Computed values

crystal; case; method; remark; bond dissociation energy at 0 K [eV]
gas-phase bond fission of WOF4 yielding WOF3 + F; -; CCSD(T)//ωB97X-D3(BJ); not checked against measurements; 5.55
gas-phase bond fission of ScCl2(NCO) yielding ScCl(NCO) + Cl; -; r²SCAN-D4//ωB97X-D3(BJ); not checked against measurements; 5.35
gas-phase dissociation InH3(OMe2) → InH2(OMe2) + H; -; B2GP-PLYP-D3(BJ)//ωB97X-D3(BJ); not checked against measurements; 3.06
gas-phase dissociation SnMe2(OMe) → SnMe2 + OCH3; -; r²SCAN-D4//ωB97X-D3(BJ); not checked against measurements; 2.25
the gas-phase dissociation InCl2(NMe3) → InCl2 + NMe3; -; ωB97M-V//ωB97X-D3(BJ); not checked against measurements; 1.16
the gas-phase dissociation GaH2(NHMe) → GaH2 + NHMe; -; r²SCAN-D4//ωB97X-D3(BJ); not checked against measurements; 3.48
gas-phase dissociation ZrF4(py) → ZrF3(py) + F; py: pyridine; PBE0-D3(BJ)//ωB97X-D3(BJ); not checked against measurements; 6.26
the gas-phase dissociation GaF(NH2) → Ga(NH2) + F; -; ωB97M-V//ωB97X-D3(BJ); not checked against measurements; 3.43
gas-phase dissociation IrCp(C4H6) → Ir(C4H6) + Cp; ligand: butadiene; PBE0-D3(BJ)//ωB97X-D3(BJ); not checked against measurements; 5.45
gas-phase dissociation InMe2F → InMe2 + F; -; ωB97M-V//ωB97X-D3(BJ); not checked against measurements; 5.23
the gas-phase dissociation YO(OH) → Y(OH) + O; -; r²SCAN-D4//ωB97X-D3(BJ); not checked against measurements; 6.64
gas-phase bond fission of SnF2I yielding SnFI + F; -; CCSD(T)//ωB97X-D3(BJ); not checked against measurements; 2.97
gas-phase dissociation SiF(NMe2)3 → SiF(NMe2)2 + NMe2; -; B2GP-PLYP-D3(BJ)//ωB97X-D3(BJ); not checked against measurements; 4.32
the gas-phase dissociation GeHFCl2 → GeHFCl + Cl; -; PBE0-D3(BJ)//ωB97X-D3(BJ); not checked against measurements; 3.99
gas-phase bond fission of MoHF yielding MoH + F; -; ωB97M-V//ωB97X-D3(BJ); not checked against measurements; 5.09
gas-phase dissociation GaH3(OMe2) → GaH3 + Me2O; -; CCSD(T)//ωB97X-D3(BJ); not checked against measurements; 0.69
cleavage of the CF2–CH3 bond in gas-phase CH3CF2; parent molecule: 1,1-difluoroethyl radical; ωB97M-V//ωB97X-D3(BJ); not checked against measurements; 2.49
the gas-phase dissociation GeMe3(OSiH3) → GeMe3 + SiH3O; -; PBE0-D3(BJ)//ωB97X-D3(BJ); not checked against measurements; 4.63
gas-phase bond fission of AlF2I yielding AlF2 + I; -; CCSD(T)//ωB97X-D3(BJ); not checked against measurements; 3.45
gas-phase dissociation Hf(NMe2)2(OH) → Hf(NMe2)2 + OH; -; r²SCAN-D4//ωB97X-D3(BJ); not checked against measurements; 5.72
cleavage of the Ru(CO)3–H2O bond in gas-phase Ru(CO)3(OH2); -; ωB97M-V//ωB97X-D3(BJ); not checked against measurements; 0.91
gas-phase dissociation AlH2(OMe) → AlH2 + OCH3; -; ωB97M-V//ωB97X-D3(BJ); not checked against measurements; 4.96
the gas-phase dissociation InHBr2 → InBr2 + H; -; ωB97M-V//ωB97X-D3(BJ); not checked against measurements; 2.81
separation of gas-phase Ir(O2CH) into neutral Ir and O2CH fragments; -; PBE0-D3(BJ)//ωB97X-D3(BJ); "not checked against measurements; a ground state's spin is unsure"; 2.99
gas-phase dissociation GeEt2Cl2 → GeEtCl2 + C2H5; -; PBE0-D3(BJ)//ωB97X-D3(BJ); not checked against measurements; 3.09
gas-phase bond fission of TiH2F yielding TiH2 + F; -; PBE0-D3(BJ)//ωB97X-D3(BJ); not checked against measurements; 6.16
gas-phase bond fission of MoF2(OH) yielding MoF(OH) + F; -; CCSD(T)//ωB97X-D3(BJ); not checked against measurements; 5.47
gas-phase dissociation SnMe3F → SnMe2F + CH3; -; CCSD(T)//ωB97X-D3(BJ); not checked against measurements; 3.01
cleavage of the Ru(CO)2–NH3 bond in gas-phase Ru(CO)2(NH3); -; CCSD(T)//ωB97X-D3(BJ); not checked against measurements; 1.48
gas-phase bond fission of CHFBr yielding CHBr + F; -; CCSD(T)//ωB97X-D3(BJ); "not checked against measurements; a ground state's spin is unsure; spin-contaminated"; 4.77
the gas-phase dissociation Rh(CO)(NO) → Rh(CO) + NO; -; CCSD(T)//ωB97X-D3(BJ); "not checked against measurements; some of this molecule's thresholds have a large triples correction"; 2.51
the gas-phase dissociation ZnH(OH) → Zn(OH) + H; -; ωB97M-V//ωB97X-D3(BJ); not checked against measurements; 3.50